DFT results

SrAgCuGeS4 in I-4, (112) surface; r2SCAN+rVV10; surface energy 0.7 J/m2
tetrarooseveltite (bismuth arsenate), Be-for-Bi substitution; the study of a defect (r2SCAN, against HSE06's band edges); defect's formation energy in mid-gap, under the growth that favours it 1.78 eV